DFT results

| crystal | space group | system | method | mean distance between the dopant and its 2 nearest neighbours [Å] | change in average atomic volume [%] |
|---|---|---|---|---|---|
| elpasolite Cs2NaYF6 | Fm-3m | S substituting for F, 8.33% S | r2SCAN meta-GGA | 2.683 | 8.613 |